Computed values

Within DFT-PBEsol, Be₅Fe (F-43m, no. 216) (+3% strain along [001], no Poisson relaxation) is found to have a net moment of 0.2 μB/atom.

D0a NbNi₃ (-3% strain along [100], no Poisson relaxation) was studied in DFT-HSE06, where its calculated band gap equals 0.0 eV.

Fr₂ZrH₆ (P-3m1, no. 164) was studied in PET-MAD-S 1.6+D3(BJ) (machine-learned potential), where its energy of formation equals -0.1 eV/atom.

Cr2FePt9 (P4/mmm) was studied in PET-OMat-S (machine-learned potential), where its shear modulus (Hill average) equals 83.97 GPa, its Young's modulus (Hill average) equals 218.4 GPa, its elastic constant C11 equals 261.4 GPa, its elastic constant C12 equals 146.2 GPa, its elastic constant C13 equals 143.7 GPa and its elastic constant C33 equals 253.9 GPa.

Sc₂O₃ (P6₃/mmc, no. 194) (in the Ga₂O₃ lattice) was studied in DFT-PBEsol, where its calculated band gap equals 3.2 eV. When unstrained Sc2O3 (Ia-3) is measured, the band gap is 6.0 eV (approximate).

BeNi₂Si (P4/mmm, no. 123) was studied in vdW-DF2, where its bulk modulus equals 155 GPa.

Ta₈NiC₄S₈ (R-3m, no. 166) ((0001) plane strained biaxially by +1%) was studied in DFT-r2SCAN (remark: doubtful), where its volume equals 16 Å³/atom.

Within DFT-HSE06, KIn₂TiCl₆ (R3, no. 146) (-3% [1-100] uniaxial strain) is found to have a largest spin moment on one atom of 0.887 μB.